Calculated properties

compound & space group & method & shear modulus of elasticity [GPa] & elastic modulus [GPa] \\
\hline
monoclinic Mo5O14 & #10 & r2SCAN+U & 25 & 64 \\